PBEsol predicts that Al5 Co6 Ga1 [Cmmm] has a heat of formation of -0.57 eV per atom.
TM gives Ba1 Hg1 Sb2 [P4/nmm] (remark: doubtful: it includes the strain energy of another functional's geometry) a heat of formation of -0.58 eV per atom.